{"compound": "glassy InGaZnO₄", "system": "O atom (bonded to 2 In and 2 Ga at 1.86 to 2.61 Å), pristine, quenched model 5", "method": "DFT-r2SCAN", "remark": "such values missed their lab check; a learned potential made the glass", "quadrupole coupling C_Q of ¹⁷O [MHz]": 4.55, "field-gradient asymmetry η": 0.66}
{"compound": "gas-phase ion-pair formation e⁻ + SiH2(SMe2) → SiH2⁻ + Me2S⁺ + e⁻", "method": "ωB97M-V//ωB97X-D3(BJ)", "remark": "not checked against measurements", "thermochemical threshold energy at 0 K [eV]": 8.68}
{"compound": "gaseous YH2", "system": "name: yttrium dihydride", "method": "binary-encounter-Bethe (BEB) theory on Hartree-Fock orbitals with an ωB97M-V threshold", "remark": "not checked against measurements; Hartree-Fock's electronic state may differ from DFT's", "total electron-impact ionization cross section at 50 eV [Å²]": 6.98, "total electron-impact ionization cross section at 70 eV [Å²]": 6.69, "total electron-impact ionization cross section at 100 eV [Å²]": 6.04, "total electron-impact ionization cross section at 200 eV [Å²]": 4.38, "total electron-impact ionization cross section at 500 eV [Å²]": 2.42, "total electron-impact ionization cross section at 1000 eV [Å²]": 1.44}
{"compound": "gadolinium substituted on the hafnium site at the 180° domain wall on (110) in ferroelectric Pca2_1 Hf₀.₅Zr₀.₅O₂", "system": "with the tetragonal pattern reversed and the polar layers in register, cations ordered in planes that alternate along c, charge -1, defect at (0.5, 0.5, 0) of the non-polar parent's cell, one defect per 74 Å² of wall", "method": "r2SCAN on r2SCAN+rVV10 geometries", "remark": "not checked against measurements; uncorrected for its images' field, which can attract the wall", "binding energy to the wall (positive if they attract) [eV]": 0.151, "size of its energy difference between the two domains [eV]": 0.000}
{"compound": "Mo(CO)₆ on Mo(111)", "method": "r2SCAN+rVV10//rev-vdW-DF2", "remark": "the same calculation in rev-vdW-DF2 missed its lab check on binding energies", "harmonic free energy of adsorption at 10 Pa (200 °C) [eV]": -3.51, "harmonic free energy of adsorption at 10 Pa (300 °C) [eV]": -3.18, "harmonic free energy of adsorption at 10 Pa (400 °C) [eV]": -2.85}
{"compound": "amorphous Si₃N₄ surface with 4.3 NH₂ nm⁻² and 4.3 NH nm⁻²", "system": "reaction NH2* + CF3COOH → O2CCF3* + NH3, A = 1.16 nm² per cell", "method": "r2SCAN+rVV10", "remark": "its edge-sharing tetrahedra may be unusually reactive; one patch of a glass that a learned potential made; the slab has a lower form", "length of the new Si-O bond in the product [Å]": 1.70}
{"compound": "SiH3Cl adsorbed on Si-terminated Mo5Si3(110)", "method": "optB88-vdW//rev-vdW-DF2", "remark": "the same calculation in rev-vdW-DF2 missed its lab check on binding energies", "harmonic free energy of adsorption at 10 Pa (200 °C) [eV]": 0.01, "harmonic free energy of adsorption at 10 Pa (300 °C) [eV]": 0.25, "harmonic free energy of adsorption at 10 Pa (400 °C) [eV]": 0.50}
{"compound": "MgO (100) surface, no adsorbates", "system": "reaction Mg* + 2 CF3COOH(g) → Mg vacancy holding 2 H + Mg(CF3COO)2(g) at a top Mg atom (originally bonded to 5 O), surface area of 1.41 nm² per cell", "method": "rev-vdW-DF2//r2SCAN+rVV10", "remark": "r2SCAN+rVV10 missed its lab check on which materials etch", "overall reaction energy per atom removed [eV]": 0.53}